Q: What does RPBE on rescaled r2SCAN geometries give for the Mo_Al-H_i pair in aluminum in Fm-3m, No. 225 (108 atoms in the defect-free supercell) (remark: not checked against measurements)?
A: The binding energy (of the most stable configuration found, positive if they attract) is 0.204 eV.